Computed values

Crystal, Case, Theory, Remark, Result
(-111) face of bare monoclinic ZrO2, "ordered monolayer of the alcohol C8H18O (R-OH → RO* + H*, R = octyl, H* on a surface anion)", BEEF-vdW on rev-vdW-DF2 geometries, "this kind of calculation missed its lab check; at one density or more, protons moved, so the layer isn't quite the equation's product", packing density with the lowest energy per molecule (out of 2.25 and 4.51) 2.25 molecules/nm²
bare Al(111), "ordered monolayer of the phosphonic acid C6H7O3P (R-PO(OH)2 → RPO3* + H2, R = phenyl)", r²SCAN+rVV10 on rev-vdW-DF2 geometries, "this kind of calculation missed its lab check; at one density or more, the molecules pull a cation off the surface, and may etch it", "packing density with the lowest energy per molecule (out of 3.63, 4.15 and 4.84) 4.84 molecules/nm²"